Simulation summary

hydroxylated monoclinic HfO2(-111) slab carrying 2.3 terminal OH groups, 2.3 bridging OH groups and 2.3 H2O molecules per square nanometer of surface, C atom (bonded to 3 H and Si; one of 3 alike) of intact adsorbed SiMe3Cl, coverage 0.76 per nm²; HSE06 ΔSCF on r2SCAN+rVV10 geometries (remark: not checked against measurements); C 1s binding energy minus that of C bonded to 3 H and one Si in Si(CH3)3Cl gas: -0.39 eV
α-cristobalite SiO2(101) with 2.4 OSiMe3 and 2.4 OH per nm², C atom (in a molecule with no bond to the surface; bonded to H and 2 C) of intact adsorbed 2,2,6,6-tetramethyl-3,5-heptanedione (enol), coverage 0.61 per nm²; HSE06 ΔSCF on r2SCAN+rVV10 geometries (remark: not checked against measurements; one of several forms of this termination); core-level C 1s binding-energy shift (relative to C bonded to H and 2 C in gaseous Hthd): -0.05 eV